Calculated properties

[HSE06 hybrid DFT] GaLuOY6 (F-43m, #216): density of states within about 0.2 eV of the Fermi level = 0.387 states/eV per atom
[LDA (VWN)] MnCr6Ga6 (Immm): density of states within about 0.4 eV of the Fermi level = 0.798 states/eV per atom, spin polarisation near the Fermi level = 10.53 %, largest spin moment on one atom = 3.381 μB
[SevenNet-0+D3(BJ) (machine-learned potential)] Al5AsSb4 (I-4): shear modulus (Hill average) = 18.48 GPa, Young's modulus (Hill average) = 50.06 GPa, elastic constant C11 = 78.06 GPa, elastic constant C12 = 44.34 GPa, elastic constant C13 = 48.60 GPa, elastic constant C33 = 75.58 GPa
[PET-OMat-S (machine-learned potential)] FeIr4La2Sn3 (P-4m2, #115): volume = 21.4 Å³ per atom
[BEEF-vdW] As3Mn4Ru8Sb (Pm-3m, #221): density of states within about 0.4 eV of the Fermi level = 0.607 states/eV per atom, spin polarisation near the Fermi level = 82.60 %, largest spin moment on one atom = 3.492 μB
[AM05] CsMg2Cu2As3 (Pmmm), at 0.5 GPa: density of states within about 0.2 eV of the Fermi level = 0.483 states/eV per atom
[DFT-LDA] AlCoNi (P3m1, #156): net magnetic moment = 0.55 μB per atom
[GFN1-xTB (tight binding)] anti-CdI2-type dititanium oxide, [1-100] axis strained uniaxially by -1%: density of states within about 0.2 eV of the Fermi level = 2.299 states/eV per atom, mean Fermi velocity = 0.792 10⁵ m/s, energy relative to the unstrained cell = 0.683 meV/atom, uniaxial stress, positive in tension = -1.851 GPa
[r2SCAN meta-GGA] Al2OSc6 (Fm-3m, #225): Poisson's ratio (Hill average) = 0.249, longitudinal speed of sound in a polycrystal = 6.806 km/s, transverse speed of sound in a polycrystal = 3.935 km/s, elastic Debye temperature = 485.7 K
[DFT (PBEsol)] Fe5Pt3 (I-4m2, #119), at 6 GPa: change in volume = -2.959 %
[r2SCANh] AgBr4CuZn (P1, #1), P1 ordering, 67% unlike pairs: computed band gap = 2.30 eV
[PBE0] As2S3 (arsenic trisulfide) (P-1, #2), ε_biax = +2% in the (001) plane: computed band gap = 3.55 eV [measured: unstrained As2S3 (amorphous): optical gap = 2.32 eV (300 K, liquid quenched)]
[G0W0+BSE] C2N4Si (Pn-3m, #224), ε_biax = +1.2% in the (111) plane (remark: doubtful: the result may have an error that comes from the set-up or the analysis): energy of the lowest bright exciton = 5.413 eV, onset of strong absorption (10 per μm) = 5.308 eV, reflectance at 589 nm = 5.957 %, refractive index at 589 nm = 1.646
[OFR2] BaPtO3 (P63/mmc): volume = 15.0 Å³ per atom
[DFT (PBEsol)] Mn5ZnGa4 (P4/mmm), +2.4% biaxial strain in the (001) plane: volume = 12.9 Å³ per atom
[DFT (PBEsol)] Au3BiTe4 (C2/m, #12): formation energy = -0.08 eV per atom
[DFT (PBEsol)] BiP (bismuth phosphide) (R3m, #160), at 0.5 GPa: enthalpy relative to the C2/m structure = -24.77 meV/atom
[PET-OMat-S (machine-learned potential)] ZrRe2Pd9 (P4/mmm) (remark: without LO-TO splitting): highest zone-center phonon frequency = 197 cm⁻¹
[r2SCAN meta-GGA] Sr3MnO (Pm-3m): bulk modulus = 36 GPa
[PBEsol+DMFT] CdGeMn (P4/nmm, #129): largest lasting moment of a d shell in the paramagnet = 3.119 μB, largest instantaneous moment of a d shell = 3.364 μB
[r2SCAN+rVV10] W2TiMoSe8 (P3m1): formation energy = -0.77 eV per atom
[HSE06 hybrid DFT] Br6NiPb (R-3, #148): formation energy = -0.50 eV per atom
[HSE06 hybrid DFT] Cu2MgSSe3Si (Cm, #8): volume = 21.3 Å³ per atom
[PET-OMat-S (machine-learned potential)] Ge2IrNi (P21/m, #11): lowest optical phonon at the zone centre (negative if imaginary) = 84.61 cm⁻¹